Computed values

- MgO, Hg_{Mg} defect, charge -1, spin 1/2, about Oh symmetry, nucleus: O with 5 Mg at 1.93 to 2.12 Å and 1 Hg at 2.36 Å, 2.36 Å from the atom with the most spin, mean of 6 alike: HSE06 net p spin on the atom (in its PAW sphere) 0.059 electrons
- reaction N2H4* → 2 NH2* on Ir(211) precovered with 1.6 (MeCp) per nm², cell cross-section 1.82 nm^2: r²SCAN+rVV10//rev-vdW-DF2 (remark: the same calculation in rev-vdW-DF2 missed its lab check on clean surfaces' barriers; the clean surface's cell may differ in width) energy of the transition state less that on the clean surface, both relative to the gas 0.44 eV